When the (10-10) facet of Sc3Ru3BP2 [P-62m] (22.6 Å thick layer) is calculated with GGA-PBEsol, the vacuum work function is 3.71 eV. We ran r²SCAN on the (101) facet of Ti4CoGe3 [I4/mcm] (4.4 Å thick layer) and found that its vacuum work function is 4.23 eV. We ran GAM on the (101) facet of TaNb4Ga3 [I4/mcm] (11.3 Å thick layer) and found that its vacuum work function is 3.90 eV. We ran r²SCAN on the (110) facet of Ti3Nb2Ru5 [P4/mmm] (8.7 Å thick layer) and found that its vacuum work function is 4.50 eV.